DFT results

crystal, case, theory, remark, result
substrate-free film of 10 cation layers cut parallel to (0001) from a wurtzite-type ZnO crystal (P63mc), "p(2×2), 1 extra O²⁻ on the + face and 1 O²⁻ vacancies on the − face per 36 Å² cell", r2SCAN+rVV10, not checked against measurements; the relaxation didn't fully converge, mean bond length in cation layer 1 (counted from the polarization's positive face) 1.987 Å; mean bond length in cation layer 2 (counted from the polarization's positive face) 1.977 Å; mean bond length in cation layer 3 (counted from the polarization's positive face) 1.971 Å; mean bond length in cation layer 4 (counted from the polarization's positive face) 1.970 Å; mean bond length in cation layer 5 (counted from the polarization's positive face) 1.970 Å; mean bond length in cation layer 6 (counted from the polarization's positive face) 1.970 Å
a free-standing (112) film of 8 cation layers cut from tetragonal (P42/nmc) Hf0.5Zr0.5O2, "indexed on a 3.6 × 3.6 × 5.2 Å cell, Hf and Zr in alternate planes, with 3 HCl taken up on each face per 37 Å² cell", r2SCAN+rVV10, not checked against measurements; it may have no barrier to the lower form; sensitive to the arrangement of H; only metastable, mean bond length in cation layer 1 (counted from the face with the higher vacuum level) 2.247 Å; mean bond length in cation layer 2 (counted from the face with the higher vacuum level) 2.120 Å; mean bond length in cation layer 3 (counted from the face with the higher vacuum level) 2.188 Å; mean bond length in cation layer 4 (counted from the face with the higher vacuum level) 2.125 Å; mean bond length in cation layer 5 (counted from the face with the higher vacuum level) 2.160 Å; mean bond length in cation layer 6 (counted from the face with the higher vacuum level) 2.117 Å
(111) slab in vacuum with 5 cation layers cut from bulk rhombohedral HfO2 (space group R3), "hkl with respect to a = 5.1 Å, b = 5.1 Å, c = 5.1 Å, both surfaces with 1 adsorbed HF per 44 Å² supercell, surfaces named by the as-cut polarization direction", r2SCAN+rVV10, "not checked against measurements; the film left that phase as it relaxed, and what it became depends on the search", mean bond length in cation layer 1 (counted from the polarization's positive face) 2.116 Å; mean bond length in cation layer 2 (counted from the polarization's positive face) 2.143 Å; mean bond length in cation layer 3 (counted from the polarization's positive face) 2.146 Å; mean bond length in cation layer 4 (counted from the polarization's positive face) 2.143 Å; mean bond length in cation layer 5 (counted from the polarization's positive face) 2.116 Å
10-cation-layer free-standing slab of F-43m zinc blende GaN bounded by (110) faces, "indexed with a = 4.5 Å, b = 4.5 Å, c = 4.5 Å, (2×2) slab, each surface with 6 adsorbed H2O per 57 Å²", r2SCAN+rVV10, not checked against measurements, "mean bond length in cation layer 1 (counted from the surface, mean of both faces) 1.921 Å; mean bond length in cation layer 2 (counted from the surface, mean of both faces) 1.933 Å; mean bond length in cation layer 3 (counted from the surface, mean of both faces) 1.952 Å; mean bond length in cation layer 4 (counted from the surface, mean of both faces) 1.947 Å; mean bond length in cation layer 5 (counted from the surface, mean of both faces) 1.948 Å"